According to PBEsol ΔSCF on r²SCAN+rVV10 geometries, a C atom (bonded to 3 H and N; one of 2 alike) of intact adsorbed SiMe3(NMe2) on bare Mo(110) (coverage 0.89 per nm²) (remark: its lab check passed, but had no case like this; at best metastable, as a reacted form is lower) has a C 1s BE (vs. EF, one-point calibration to experiment) of 285.75 eV.